CuAg2GeS4 (I-4, tetragonal) | PET-OMat-S (machine-learned potential) | shear modulus (VRH average) 16.71 GPa | VRH Young's modulus 46.01 GPa | c11 77.38 GPa | c12 60.71 GPa | c13 53.82 GPa | c33 72.52 GPa
PbSn5S2Se4 (C2/m, monoclinic) | DFT (PBEsol) | shear modulus (VRH average) 30.82 GPa | VRH Young's modulus 78.07 GPa | maximum zone-centre vibrational frequency of the computational cell 191.6 1/cm | Poisson's ratio νH in the Hill approximation 0.267 | polycrystalline longitudinal sound velocity 3.905 km/s | vt (polycrystal) 2.202 km/s